{"compound": "Cu2Si2Th", "space_group": "I4/mmm, No. 139", "system": "(100) surface, thickness t = 6.1 Å", "method": "PET-MAD-S 1.6 (machine-learned potential)", "surface energy [J/m2]": 1.70}
{"compound": "NiCuAl", "space_group": "I4mm", "system": "(110) surface, 12.3 Å film", "method": "DFT-r2SCAN", "remark": "doubtful: it includes the strain energy of another functional's geometry", "surface energy [J/m2]": 1.60}
{"compound": "PdNi4", "space_group": "R-3m", "system": "(10-11) surface, 8.8 Å film", "method": "MEAM (force field)", "surface energy [J/m2]": 1.73}
{"compound": "W2FeB2", "space_group": "Immm", "system": "(100) surface, 9.5 Å film", "method": "DFT-PBE", "remark": "doubtful", "surface energy [J/m2]": 4.07}
{"compound": "ordered Mg0.75Zn0.25O", "space_group": "R-3m, No. 166", "system": "(11-20) surface, thickness t = 7.6 Å", "method": "rigid-ion Morse (force field)", "surface energy [J/m2]": 2.00}
{"compound": "MnNiTe2", "space_group": "P-3m1, No. 164", "system": "(10-10) surface, thickness t = 10.4 Å", "method": "MACE-MPA-0 (machine-learned potential)", "surface energy [J/m2]": 0.23}
{"compound": "CdMnTe2", "space_group": "R3m, No. 160", "system": "(11-20) surface, thickness t = 4.6 Å", "method": "SevenNet-l3i5 (machine-learned potential)", "remark": "not the ground state", "surface energy [J/m2]": 0.20}
{"compound": "zinc-blende ZnSe", "space_group": "F-43m", "system": "(110) surface, 8.0 Å film", "method": "DFT-PBEsol", "surface energy [J/m2]": 0.41, "observed": "surface energy 0.6 J/m² ((110) face, fracture energy, fracture experiments)"}
{"compound": "γ-N3Nb4", "system": "(100) surface, thickness t = 4.4 Å", "method": "DFT-PBEsol", "surface energy [J/m2]": 1.76}
{"compound": "B-type yttrium sesquioxide", "system": "(100) surface, thickness t = 18.2 Å", "method": "PET-OMAD-S (machine-learned potential)", "surface energy [J/m2]": 1.21, "observed": "Y2O3 (monoclinic, C2/m): mean surface energy 2.78 J/m² (surface enthalpy)"}
{"compound": "iron hemiboride (Fe2B)", "space_group": "I4/mcm, No. 140", "system": "(101) surface, thickness t = 4.8 Å", "method": "DFT-PBEsol", "surface energy [J/m2]": 3.15}
{"compound": "As3GaIn2", "space_group": "P3m1, No. 156", "system": "(11-20) surface, thickness t = 4.2 Å", "method": "MACE-MPA-0 (machine-learned potential)", "surface energy [J/m2]": 0.41}
{"compound": "MnMo", "space_group": "Cmmm, No. 65", "system": "(100) surface, thickness t = 9.3 Å", "method": "PET-OMat-S (machine-learned potential)", "surface energy [J/m2]": 2.74}
{"compound": "CoNi2Pd2", "space_group": "I4mm, No. 107", "system": "(110) surface, thickness t = 7.4 Å", "method": "EAM (force field)", "surface energy [J/m2]": 1.71}
{"compound": "AgCuO", "space_group": "P4_322, No. 95", "system": "(100) surface, thickness t = 8.8 Å", "method": "PET-MAD-S 1.6 (machine-learned potential)", "surface energy [J/m2]": 0.89}
{"compound": "dhcp palladium", "system": "(10-10) surface, thickness t = 7.1 Å", "method": "EAM (force field)", "surface energy [J/m2]": 1.27, "observed": "Pd (fcc, Fm-3m): mean surface energy 2.1 J/m²"}
{"compound": "Co2HfSi2", "space_group": "I4/mmm", "system": "(100) surface, 3.7 Å film", "method": "DFT-PBE", "surface energy [J/m2]": 2.46}
{"compound": "pseudobrookite-type trititanium pentaoxide", "system": "(001) surface, thickness t = 5.0 Å", "method": "MACE-MPA-0 (machine-learned potential)", "surface energy [J/m2]": 0.98}
{"compound": "fluorite-type platinum dialuminide", "system": "(111) surface, thickness t = 13.6 Å", "method": "DFT-PBE", "remark": "doubtful: it includes the strain energy of another functional's geometry", "surface energy [J/m2]": 1.20}
{"compound": "Cu2Zn", "space_group": "Cmcm, No. 63", "system": "(001) surface, thickness t = 9.2 Å", "method": "PET-MAD-S 1.6 (machine-learned potential)", "surface energy [J/m2]": 1.60}
{"compound": "InN3ScY", "space_group": "P3m1, No. 156", "system": "(11-20) surface, thickness t = 8.3 Å", "method": "DFT-r2SCAN", "remark": "doubtful: it includes the strain energy of another functional's geometry", "surface energy [J/m2]": 2.29}
{"compound": "hcp technetium", "space_group": "P6_3/mmc, No. 194", "system": "(10-10) surface, thickness t = 7.1 Å", "method": "DFT-r2SCAN", "remark": "doubtful: it includes the strain energy of another functional's geometry", "surface energy [J/m2]": 2.71}
{"compound": "B2 RuZr", "space_group": "Pm-3m, No. 221", "system": "(110) surface, thickness t = 13.7 Å", "method": "SevenNet-l3i5 (machine-learned potential)", "surface energy [J/m2]": 1.84}
{"compound": "KSn2AsBr2", "space_group": "P-6m2", "system": "(11-20) surface, 6.3 Å film", "method": "PET-OMAD-S (machine-learned potential)", "surface energy [J/m2]": 0.33}